{"formula": "GaAs", "case": "Ir interstitial defect, q = -1", "xc": "DFT-r2SCAN", "Q_Ga (Bader, single atom at r = 0.5 Å from the defect centre) [e]": 0.74, "Q_As (Bader, single atom at r = 2.5 Å from the defect centre) [e]": -0.66, "average Bader charge of 2 As atoms 2.6 Å from the defect center [e]": -0.66, "average Bader charge of 2 Ga atoms 3.0 Å from the defect center [e]": 0.66, "Q_Ga (Bader, single atom at r = 3.1 Å from the defect centre) [e]": 0.67, "average Bader charge of 2 As atoms 3.6 Å from the defect center (lower-valued of 2 types at that distance) [e]": -0.61}
{"formula": "WN", "sg": "Pm-3m", "case": "Nb migration by the interstitial mechanism", "xc": "DFT-r2SCAN", "q_Bader(Nb) at the transition state [e]": 1.55, "magnetic moment of Nb at the transition state [Bohr magnetons]": 0, "transition-state relaxation volume [Å3]": 18.1, "minimum Nb-N distance at the transition state [Å]": 2.04}
{"formula": "non-crystalline In-Ga oxide of metal composition In:Ga = 3:1", "case": "O atom (neighbours In at 2.14 Å (which has 5 O), In at 2.17 Å (6 O), In at 2.26 Å (6 O), In at 2.40 Å (6 O)), non-defective cell, melt-quench realization 4, spectrum broadened by 1 eV, photon energies calibrated using the experimental ZnO peak", "xc": "r²SCAN with half a core hole", "remark": "not checked against measurements; a learned potential made the glass", "cross section at the 1st of 2 maxima in the O K-edge NEXAFS spectrum [Mb]": 1.03, "σ_peak (O K-edge, 2nd of 2 peaks) [Mb]": 1.19}
{"formula": "dissociation of adsorbed RuCl2(CO)3 into adsorbed RuCl(CO)3 and adsorbed Cl on the Al-terminated (100) surface of RuAl precovered with 3.7 Cl per nm²", "case": "supercell area of 1.07 nm²", "xc": "rev-vdW-DF2", "remark": "the barrier may be too high, as the path starts above the reactants' lowest state; the search may have missed a lower arrangement of the layer", "length of the breaking Ru-Cl bond in the transition state [Å]": 3.14, "modulus of the imaginary harmonic frequency of the transition structure on a rigid slab [cm^-1]": 11, "net Bader charge of the adsorbate at the transition state [e]": -2.36, "zero-point energy correction to the forward activation energy [eV]": -0.02}
{"formula": "bixbyite In2O3", "case": "Zn substitutional on In paired with a Zr substitutional on In, ground-state configuration in each charge state", "xc": "HSEsol", "remark": "the supercell may bias an open shell's anisotropy; not checked against measurements", "lower bound over defect orientations of the formation energy change per unit tensile biaxial strain in the (001) plane, charge +1, Fermi level at VBM [meV/%]": 7, "biaxial strain coefficient of the defect formation energy ((001) plane, tensile positive), highest value over all orientations, charge state +1, Fermi energy at the valence-band edge [meV/%]": 76, "minimum ∂E_form/∂ε over orientations, uniaxial tension along [110] with lateral relaxation, charge state +1, Fermi level at E_v [meV/%]": 2, "maximum strain derivative of the defect formation energy over orientations, uniaxial tension along [110], charge state +1, Fermi level at the VBM [meV/%]": 38}
{"formula": "adsorbed Ge monomer on ML 1T-PtS2", "xc": "r²SCAN+rVV10", "nearest-neighbour distance to S at the preferred adsorption site [Å]": 2.35, "height above the topmost atom of the clean surface at the most stable adsorption site [Å]": 1.63, "QTAIM (Bader) charge at the minimum-energy site [e]": 0.68, "absolute value of the Hirshfeld-projected spin moment on the adatom, most stable site [Bohr magnetons]": 0.00}
{"formula": "Pca21 Al:ZrO2 (6.25% Al on the cation sublattice, 1.56% compensating V_O on the O sublattice, dopants filling adjacent (001) cation planes in sequence)", "case": "Zr30Al2O63 supercell, cell shape and volume relaxed to zero stress", "xc": "r²SCAN+rVV10", "average Bader charge per Al atom [e]": 2.58, "average Bader charge per Zr atom [e]": 2.69, "average Bader charge per O atom [e]": -1.36}
{"formula": "near-interface hydrogen interstitial in a-SiO2/ML-MoS2", "case": "7.7 Å into the amorphous SiO2 from interface 2, bonded to 1 O at charge +1, bonded to 1 Si at charge -1, Fermi level at the VBM of monolayer MoS2, against H2 molecules", "xc": "r²SCAN+rVV10", "remark": "one site in one model; not checked against measurements", "formation energy of the defect with charge q = +1 [eV]": -0.17, "formation energy of the defect with charge q = 0 [eV]": 2.18, "formation energy of the defect with charge q = -1 [eV]": 3.27}